First-principles data

[r2SCAN] YIrAs (I4₁md): As 4p orbital occupancy per atom = 3.7, occupied As 4p band centre relative to EF = -4.19 eV
[r2SCAN+rVV10] Ba₂SnSbTe₅ (Cmc2₁): minimum tin–tellurium bond distance d_min = 2.79 Å, minimum antimony–tellurium bond distance d_min = 2.85 Å, minimum barium–tellurium bond distance d_min = 3.46 Å
[r2SCAN+rVV10] La4SnTe2S (Imma): S 3p partial density of states at the Fermi level per eV per S atom = 0.036
[r2SCAN+rVV10] CuNb₂Se₄ (P3m1): unscreened Drude plasma energy = 2.28 eV, minimum principal-axis bare plasma energy ħω_p,min = 0.57 eV, energy of the lowest-lying plasmon = 0.75 eV, width Δ(ħω) of the transparency band above the plasmon = 0.73 eV, percentage of solar radiation absorbed by an opaque slab = 64 %, light transmittance τv of a 10 nm layer = 38 %
[r2SCAN] BaPbSn (P3m1): minimum lead–tin bond distance d_min = 3.04 Å, minimum barium–tin bond distance d_min = 3.50 Å
[HSE06] GaV₃O₈ (Cm): calculated band-gap energy = 1.80 eV
[r2SCAN] LaSc₄In₅ (P4/mmm): minimum scandium–indium bond distance d_min = 3.08 Å, minimum lanthanum–indium bond distance d_min = 3.41 Å
[r2SCAN] Ce3Ni2Sn7 (Cmmm), 119Sn Mössbauer spectrum: average isomer shift relative to CaSnO₃ or SnO₂ = 2.03 mm/s